First-principles data

compound; symmetry; theory; remark; E_mix (ref. Cs2Ge2Cl3Br3 and Cs2Ge2I3Br3, both Cm) [meV/atom]
Cs2Ge2I2ClBr3; P1; PBEsol; doubtful: it includes the strain energy of another functional's geometry; 3.721
Cs2Ge2ICl2Br3; P1; revTPSS; doubtful: it includes the strain energy of another functional's geometry; 7.126